At the PBEsol+U level, CrTiSbO6 (#13) (remark: without LO-TO splitting) shows a maximum zone-center phonon frequency (no LO-TO splitting) of 735 cm-1. At the HSE06, on the structure from r2SCAN+rVV10 level, CdI2-type SiS2 shows a high-frequency dielectric constant (HSE06) of 6.03.